Simulation summary

Q: What does r2SCAN+rVV10 give for (La2O3)0.391(HfO2)0.438(Nb2O5)0.172 glass (remark: a learned potential made the glass)?
A: The harmonic lattice specific heat CV at 500 K is 0.382 kJ/(kg K) and the harmonic lattice specific heat CV at 600 K is 0.393 kJ/(kg K).

Q: What does r²SCAN give for glassy Fe68Ti15B17 (remark: a learned potential made the glass)?
A: The harmonic lattice specific heat CV at 100 K is 0.242 kJ/(kg K), the harmonic lattice specific heat CV at 150 K is 0.343 kJ/(kg K), the harmonic lattice specific heat CV at 200 K is 0.401 kJ/(kg K), the harmonic lattice specific heat CV at 250 K is 0.437 kJ/(kg K), the harmonic lattice specific heat CV at room temperature is 0.460 kJ/(kg K) and the harmonic lattice specific heat CV at 400 K is 0.487 kJ/(kg K).

Task: estimate the r2SCAN+rVV10 result for (SnO2)0.778(In2O3)0.111(ZnO)0.111 glass (remark: a learned potential made the glass).
Answer: harmonic lattice specific heat CV at 100 K 0.162 kJ/(kg K), harmonic lattice specific heat CV at 150 K 0.239 kJ/(kg K), harmonic lattice specific heat CV at 200 K 0.299 kJ/(kg K), harmonic lattice specific heat CV at 250 K 0.344 kJ/(kg K), harmonic lattice specific heat CV at room temperature 0.377 kJ/(kg K) and harmonic lattice specific heat CV at 400 K 0.419 kJ/(kg K)

Task: estimate the r2SCAN+rVV10 result for Si60H40 glass (density 2.170 g/cm³) (remark: a learned potential made the glass).
Answer: harmonic lattice specific heat CV at 100 K 0.324 kJ/(kg K), harmonic lattice specific heat CV at 150 K 0.504 kJ/(kg K), harmonic lattice specific heat CV at 200 K 0.660 kJ/(kg K), harmonic lattice specific heat CV at 250 K 0.786 kJ/(kg K), harmonic lattice specific heat CV at room temperature 0.882 kJ/(kg K) and harmonic lattice specific heat CV at 400 K 1.01 kJ/(kg K)